Calculated properties

Task: estimate the DFT (LDA) result for Ni2Ge (P6_3/mmc) (using the Ni2In cell parameters).
Answer: density of states N(E) averaged over approximately EF ± 0.2 eV 0.721 states/eV per atom and largest on-site spin moment 0.000 μ_B

Task: estimate the DFT-r2SCAN result for β′-ZnCu.
Answer: density of states N(E) averaged over approximately EF ± 0.2 eV 0.234 states/eV per atom and mean carrier speed at the Fermi energy 13.40 10⁵ m/s

Q: What does r2SCAN+rVV10 give for PtSnWSe6 (P3m1) (at p = 1 GPa)?
A: The density of states N(E) averaged over approximately EF ± 0.2 eV is 0.175 states/eV per atom.

Task: estimate the rev-vdW-DF2 result for PtSiCSn (P3m1) (at 6 GPa).
Answer: density of states N(E) averaged over approximately EF ± 0.2 eV 0.335 states/eV per atom

Q: What does LAK give for PtPdSi (Amm2) (+1.6% biaxial strain in the (001) plane)?
A: The density of states N(E) averaged over approximately EF ± 0.2 eV is 0.208 states/eV per atom.

Task: estimate the DFT-PBEsol result for Fe4Pd (I4/mmm).
Answer: density of states N(E) averaged over approximately EF ± 0.2 eV 0.972 states/eV per atom, DOS spin polarization near EF -63.01 % and largest on-site spin moment 2.879 μ_B

Q: What does DFT-PBEsol give for Pb4C3Ge (Amm2) (+1% [001] uniaxial strain)?
A: The density of states N(E) averaged over approximately EF ± 0.2 eV is 0.194 states/eV per atom, the E_strained − E_unstrained is 0.454 meV per atom and the σ_uniaxial (tensile > 0) is 0.701 GPa.

Task: estimate the DFT-PBE result for L10 NiCu (P4/mmm) (+3% biaxial strain in the (100) plane) (remark: doubtful).
Answer: density of states N(E) averaged over approximately EF ± 0.2 eV 1.220 states/eV per atom and average in-plane normal stress (+ tensile, − compressive) 8.457 GPa

Task: estimate the DFT-PBE result for full-Heusler CrRu2Al (Fm-3m) (remark: not the ground state).
Answer: density of states N(E) averaged over approximately EF ± 0.2 eV 0.813 states/eV per atom, mean carrier speed at the Fermi energy 1.801 10⁵ m/s, DOS spin polarization near EF 85.95 % and largest on-site spin moment 1.185 μ_B

Q: What does DFT-PBE give for Si2CGe (Pmn2_1) (biaxial ε∥ = +0.75%, (001) plane)?
A: The density of states N(E) averaged over approximately EF ± 0.2 eV is 0.122 states/eV per atom.

Q: What does SCAN give for ordered Sn0.125Ge0.25Si0.625 (P3m1)?
A: The density of states N(E) averaged over approximately EF ± 0.2 eV is 0.100 states/eV per atom.

Task: estimate the DFT-PBE result for Ti2CuAl (Cmmm) (at p = 4 GPa).
Answer: density of states N(E) averaged over approximately EF ± 0.2 eV 1.024 states/eV per atom and mean carrier speed at the Fermi energy 3.028 10⁵ m/s

Task: estimate the PBEsol+D3 result for rock-salt InP (Fm-3m).
Answer: density of states N(E) averaged over approximately EF ± 0.2 eV 0.505 states/eV per atom and mean carrier speed at the Fermi energy 7.643 10⁵ m/s

Q: What does DFT-PBEsol give for Pt (Fm-3m)?
A: The density of states N(E) averaged over approximately EF ± 0.2 eV is 1.815 states/eV per atom and the mean carrier speed at the Fermi energy is 4.265 10⁵ m/s.

Q: What does DFT-PBE give for MoP (P-6m2) (+2% biaxial strain in the (0001) plane, other dimensions held)?
A: The density of states N(E) averaged over approximately EF ± 0.2 eV is 0.467 states/eV per atom, the mean carrier speed at the Fermi energy is 5.371 10⁵ m/s, the E_strained − E_unstrained is 15.54 meV per atom and the average in-plane normal stress (+ tensile, − compressive) is 8.336 GPa.

Task: estimate the DFT-r2SCAN result for Ti3VSi2Ge2 (Pmmm).
Answer: density of states N(E) averaged over approximately EF ± 0.2 eV 0.584 states/eV per atom

Q: What does DFT-PBEsol give for B2 CoFe (Pm-3m) (-3% [110] uniaxial strain)?
A: The density of states N(E) averaged over approximately EF ± 0.2 eV is 0.740 states/eV per atom, the mean carrier speed at the Fermi energy is 3.383 10⁵ m/s, the DOS spin polarization near EF is -63.19 %, the largest on-site spin moment is 2.688 μ_B, the E_strained − E_unstrained is 8.627 meV per atom and the σ_uniaxial (tensile > 0) is -7.616 GPa.
As measured, unstrained CoFe (Pm-3m) has an ordered moment of 2.9 μB (for Fe, ordered alloy, neutron diffraction and magnetometer).

Task: estimate the LDA (VWN) result for AuLiGa (F-43m).
Answer: density of states N(E) averaged over approximately EF ± 0.2 eV 0.431 states/eV per atom and mean carrier speed at the Fermi energy 8.671 10⁵ m/s

Task: estimate the DFT-PBE result for Ni4Zn (R-3m) (-2.4% [0001] uniaxial strain).
Answer: density of states N(E) averaged over approximately EF ± 0.2 eV 1.395 states/eV per atom, DOS spin polarization near EF -62.81 %, largest on-site spin moment 0.618 μ_B, E_strained − E_unstrained 5.569 meV per atom and σ_uniaxial (tensile > 0) -6.715 GPa

Task: estimate the DFT (LDA) result for AuAg (P-6m2) (remark: doubtful).
Answer: density of states N(E) averaged over approximately EF ± 0.2 eV 0.285 states/eV per atom and energy relative to the CuPt-type phase 13.26 meV per atom

Task: estimate the DFT-PBEsol result for Ag2Mg2CO (R3m).
Answer: density of states N(E) averaged over approximately EF ± 0.2 eV 0.235 states/eV per atom

Q: What does DFT-r2SCAN give for Ni2Cu3 (R-3m)?
A: The density of states N(E) averaged over approximately EF ± 0.2 eV is 0.598 states/eV per atom and the DOS spin polarization near EF is -34.34 %.

Task: estimate the DFT-PBE result for FePtNi6 (P4/mmm).
Answer: density of states N(E) averaged over approximately EF ± 0.2 eV 1.160 states/eV per atom, DOS spin polarization near EF -65.57 % and largest on-site spin moment 3.004 μ_B

Task: estimate the DFT-r2SCAN result for LuYOsZn (F-43m).
Answer: density of states N(E) averaged over approximately EF ± 0.2 eV 0.485 states/eV per atom and mean carrier speed at the Fermi energy 5.671 10⁵ m/s